Computed values

With DFT-r2SCAN, we obtain for a Si dangling bond (backed by three Si, a model of the Pb1 centre) near the interface of SiO2/Si(001) (0.6 Å into the Si from interface 2, total charge 0, reaction: Si-H + HF → Si-F + H2) (remark: one path at one site in one model; not checked against measurements) an initial-state energy EIS referenced to the isolated neutral passivated dangling bond and HF(g) of -0.15 eV, an E(TS) w.r.t. isolated passivated site (q = 0) + gas-phase HF of 1.38 eV and a reaction energy ΔEr with non-interacting reactants and non-interacting products of -0.93 eV.